compound, system, method, remark, vertical detachment energy of the anion [eV]
gaseous Ni(OMe), name: methoxonickel, r2SCAN-D4//ωB97X-D3(BJ), "not checked against measurements; a ground state's spin is unsure; not a one-electron transition, so may not be a spectrum's first strong band", 1.33